First-principles data

We ran r2SCAN on W2NbMo5 (C2/m) and found that its average DOS within approximately ±0.2 eV of the Fermi level is 0.507 states/eV per atom.

When SrSn2Te3 (P-3m1) is calculated with Hartree-Fock, the computed E_g (direct) is 4.890 eV.